the scheelite-type AgReO4 (123) surface was studied in DFT-r2SCAN, where its surface energy equals 0.3 J/m^2.
Within MPB, on r2SCAN with the gap of HSE06, ilmenite-type LiAsO3 is found to have a short-wavelength limit of anomalous group-velocity dispersion in a waveguide of 532 nm.
the mercury cadmium telluride HgCd7Te8 (F-43m, cubic) was studied in r2SCAN's bands fitted to HSE06's (with spin-orbit coupling), where its HSE06+SOC band gap of the bands used equals 1.00 eV.
CdZn3Se4 (P-43m) was studied in DFT-HSE06, where its net spin moment equals 0.0 μB/atom.